DFT results

compound; system; method; remark; ¹⁷O quadrupole coupling constant (C_Q) [MHz]; asymmetry η_Q of the quadrupole coupling tensor
amorphous-phase InGaZnO4; "O atom (bonded to 3 In; 3.28 Å from the defect) at an O vacancy holding one H (charge -1; as H on metal; the missing O was bonded to 1 In, 1 Ga and 1 Zn; nearest metals In at 1.6 Å, Ga at 1.7 Å, Zn at 2.5 Å, Zn at 2.7 Å and Ga at 3.7 Å)"; r²SCAN; "such values missed their lab check; a learned potential made the glass; metals trap two of the electrons, and in HSE06 such forms are almost never as stable as charge +1"; 5.53; 0.41